Within r²SCAN on r²SCAN+rVV10 geometries, 2H-MoS2:Zr (P63/mmc, 12.5% Mo-site substitution, [Zr] = 2.3×10²¹ cm⁻³) (neutral dopants periodically arranged in the layered bulk, cell fixed to the undoped r2SCAN+rVV10 one, spin-orbit interaction omitted) (remark: not checked against measurements) is found to have a shift on doping of the lowest level into which the valence band edge splits of -0.682 eV, a spectral weight of the lowest level into which the valence band edge splits of 14 %, a shift on doping of the second-lowest level into which the valence band edge splits of 0.322 eV and a spectral weight of the second-lowest level into which the valence band edge splits of 82 %.
Within HSE06 on r²SCAN geometries, cubic SrTiO3 (Pm-3m) doped with H on 4.17% of the O sites (2.1×10²¹ cm⁻³) (neutral dopants in a periodic supercell, undoped r2SCAN lattice parameters, without SOC) (remark: not checked against measurements) is found to have a shift on doping of the lowest level into which the valence band edge splits of -0.592 eV, a spectral weight of the lowest level into which the valence band edge splits of 9 %, a shift on doping of the second-lowest level into which the valence band edge splits of -0.371 eV, a spectral weight of the second-lowest level into which the valence band edge splits of 7 %, a shift on doping of the third-lowest level into which the valence band edge splits of -0.072 eV and a spectral weight of the third-lowest level into which the valence band edge splits of 38 %.
Within TASK on r²SCAN geometries, cubic In2O3 (space group Ia-3) in which Cl replaces 1.04% of the O atoms (4.8×10²⁰ cm⁻³) (neutral dopants in a periodic supercell, undoped r2SCAN lattice parameters, without SOC) (remark: not checked against measurements) is found to have a shift on doping of the lowest level into which the valence band edge splits of -0.145 eV, a spectral weight of the lowest level into which the valence band edge splits of 11 %, a shift on doping of the second-lowest level into which the valence band edge splits of -0.003 eV and a spectral weight of the second-lowest level into which the valence band edge splits of 87 %.
Within r2SCAN, Ti-doped 3C-SiC (F-43m) with 3.12% of the C sites substituted (1.5×10²¹ cm⁻³) (ordered doping, neutral 3m-symmetry centers, lattice parameters constrained to undoped r2SCAN values, excluding spin-orbit coupling) (remark: not checked against measurements) is found to have a shift on doping of the lowest level into which the valence band edge splits of -0.242 eV, a spectral weight of the lowest level into which the valence band edge splits of 75 %, a shift on doping of the second-lowest level into which the valence band edge splits of 0.973 eV and a spectral weight of the second-lowest level into which the valence band edge splits of 12 %.